amorphous 5:1:6 indium-gallium-zinc oxide, O atom (bonded to 3 In; 3.35 Å from the defect) at interstitial H (charge -1; as a hydroxyl; nearest metals Zn at 2.5 Å, Zn at 2.6 Å, Ga at 2.6 Å, Zn at 2.7 Å and Zn at 3.0 Å) | DFT (r2SCAN) (remark: not checked against measurements; a learned potential made the glass; it may ionize in a larger cell; metals trap two of the electrons, and in HSE06 such forms are almost never as stable as charge +1; includes a lasting rearrangement of the glass; without the cell's charged background, about 0.2 eV higher per unit of positive charge; with the core hole its sign may differ) | O 1s XPS binding energy shift (initial-state approximation) referenced to the mean of all O sites in the defect-free film -0.71 eV | initial-state ΔBE(O 1s) vs. the same atom without the defect -0.41 eV
metathesis reaction BBr(CH2CH3)2 + Zn(C2H5)2 → B(CH2CH3)3 + Zn(C2H5)Br in the gas phase | PBE0-D3(BJ)//ωB97X-D3(BJ) (remark: not checked against measurements) | enthalpy of reaction at 298 K -95.5 kJ/mol
otherwise Cl-terminated Ge(001)-(2×1), reaction CH3* + H* → CH4(g) (recombinative desorption) at the two atoms of one dimer (Ge-CH3 and Sn-H), 2.56 nm² supercell | transition-state theory on RPBE//r²SCAN+rVV10 (remark: r2SCAN+rVV10 missed its lab check on barriers; the surface rearranged as it relaxed) | lg(k/s⁻¹) at 300 °C -1.8 | lg(k/s⁻¹) at 400 °C 0.5 | lg(k/s⁻¹) at 500 °C 2.1
an O vacancy with added H near the interface of SiO2 on Si0.75Ge0.25(001) strained to Si, 1.8 Å into the amorphous SiO2 from interface 1 | hybrid DFT (HSE06) (remark: one site in one model; not checked against measurements) | hydrogen binding energy referenced to the free atom (Fermi energy at the Si0.75Ge0.25 valence-band maximum, positive if favourable) 2.04 eV